DFT results

HSE06@PBE predicts that the (10-10) surface of PbSi5C6 (space group P31m) (4.8 Å film) has a calculated minimum vertical band gap of 1.254 eV.
r2SCAN meta-GGA gives the (001) surface of Cu2MnSn (space group Cmcm) (6.5 Å film) a work function φ of 4.41 eV.
HSE06+D3(BJ) predicts that the neutral point defect Vac$_\text{Sn}$ in Sn$_{2}$GeSiO$_{8}$ (space group Cmmm) (24-atom simulation cell) has a calculated max. energy gap near E$_{F}$ of 1.893 eV, a calculated energy of the lowest unoccupied state relative to the highest occupied state of 0.329 eV, a M$_{tot}$ per cell of 2 Bohr magnetons and a maximum local spin moment of 0.606 Bohr magnetons.
PET-MAD-S 1.6 (machine-learned potential) predicts that vacancy-ordered double perovskite Cs2PtCl6 (space group Fm-3m) has a ΔE$_{f}$ of -1.54 eV per atom.
SevenNet-l3i5 (machine-learned potential) predicts that the point defect P$_\text{O}$ (site 6 of 8) in SiO$_{2}$ (space group P1) (on 1 of 16 sublattice sites) has a substitution energy E$_{sub}$ of 5.52 eV.
GGA-PBEsol gives the point defect S$_\text{N}$ (next to 3 La, 1 N and 3 Ti) in La$_{2}$TiMoN$_{4}$ (space group P$\bar{6}$m2) (on 1 of 16 sublattice sites) a substitution energy E$_{sub}$ of 1.00 eV.
GGA-PBE predicts that the point defect Ga$_\text{Al}$ in L21 VMn$_{2}$Al (on 1 of 8 sublattice sites) (remark: doubtful) has an a-axis length of 5.811 Å, an average distance from the dopant site to its 8 nearest neighbors of 2.524 Å and a relative change in volume per atom of -0.025 %.
GGA-PBEsol predicts that RuPdSi4 (space group R-3m) has a mean atomic volume of 15.3 Å3/atom.